DFT results

Calculations on the band of the symmetric Si-O stretch of O bonded to two Si (mixed with the rock of CH3 bonded to Si; motion of the slab's own bonds; 2 modes per cell) at the reacting site after the step O-H* + O-SiMe2(NMe2)* → (O)2SiMe2* + HNMe2 (earlier: SiMe2(NMe2)2 binds at O-H and loses NMe2 as HNMe2) on a-SiO2 surface at a coverage of 4.1 OH/nm² (1.5 nm² supercell) with PBEsol (remark: one small patch, and a learned potential made the glass; the product may have lower forms) yield a mean length of the stretching bonds of 1.666 Å.
With rev-vdW-DF2, we obtain for the band of the symmetric N-H stretch of NH2 bonded to Hf (3 modes per cell) at the reacting site before the step N-H* + N-Hf(NH2)3* → (N)2Hf(NH2)2* + NH3 (earlier: HfCl4 binds at N-H and loses Cl as HCl, then NH3 replaces the grafted group's Cl with NH2, releasing HCl (three times)) on β-Si3N4(0001) surface terminated with 6.0 NH2 and 6.0 NH per nm² (1.5 nm² supercell) a mean length of the stretching bonds of 1.023 Å.
Calculations on the band of the Si-Ge stretch of GeH3 bonded to Si (mixed with the motion of the slab's own bonds; one mode per cell) at the reacting site after the step Ge2H6(g) → GeH3* + GeH3* (at the two atoms of one dimer (bare Si and bare Ge)) on otherwise H-passivated Si(001)-(2×1) surface (2.4 nm² supercell) with rev-vdW-DF2 (remark: the product may have lower forms) yield a mean length of the stretching bonds of 2.389 Å.